Ga8N3P3Sb2 (space group Pm, monoclinic), neutral lithium interstitial (Li_i), 32-atom cell, from the pure elements
functional: hybrid DFT (HSE06)
remark: doubtful: it includes the strain energy of another functional's geometry
defect formation energy: -0.7 eV